Simulation summary

According to r²SCAN+rVV10, RbNaCrO4 (Cmcm) has a heat of formation of -2.10 eV/atom.
At the Boltzmann equation in r²SCAN level, LLF (I4_1/a) (temperature: 300) shows an orientationally averaged κ_lat at 300 K from r2SCAN of 5.3 W/mK, a minimum principal component of κph(300 K) from the BTE at the r²SCAN level of 4.89 W/mK, an anisotropy factor κ_lat(max)/κ_lat(min) at T = 300 K from the BTE with the r2SCAN meta-GGA of 1.26, a mean relative phonon linewidth at 300 K (BTE, r2SCAN) of 2.3 % and a fractional contribution of intermode tunnelling to κph at T = 300 K from the phonon Boltzmann equation in r2SCAN of 8 %. In the lab, it shows a thermal conductivity of 6 W/(m K) (scheelite, 300 K).
According to r2SCAN, CuNbO3 (R3c) has a heat of formation of -2.11 eV/atom.
According to r2SCAN, NaLi5Sn4 (R3m) has a heat of formation of -0.27 eV/atom.